Calculated properties

Within r²SCAN, Be in dilute solid solution in WC-type NbN is found to have a ΔH_sol(Be on N site) of 4.07 eV, a solution energy of Be on the N site at saturation of 4.66 eV and a ΔV per Be-for-N substitution of 4.8 Å3.